Simulation summary

Task: estimate the r2SCAN+rVV10 result for antipolar orthorhombic (Pbca) Hf0.5Zr0.5O2 with Y on 12.5% of the cation sites and compensating vacancies on 3.12% of the O sites (clamped to the polar phase's (001) plane at -2% biaxial strain, in its own lowest orientation, one quasi-random Hf14Zr14Y4O62 cell).
Answer: effective coordination of Y atoms 6.7, d_mean(Y), bond length 2.279 angstrom, effective coordination of Hf atoms 6.6, d_mean(Hf), bond length 2.121 angstrom, effective coordination of Zr atoms 6.6 and d_mean(Zr), bond length 2.138 angstrom